r2SCAN+rVV10 gives a B atom (in BF2; bonded to 2 F, and to 2 O of the surface) of reacted BF3 (split into BF2 (on Hf and O) and F (on Hf)) on clean monoclinic HfO2(001) slab (θ = 0.95 nm⁻²) (remark: the surface is metastable, as it has a lower form; other products may be lower) a min. B-F bond distance of 1.34 angstrom, a max. B-F bond distance of 1.55 angstrom, a d(B–O_surf) of 1.46 angstrom and a height relative to the topmost heavy atom of the surface before adsorption of 0.7 angstrom.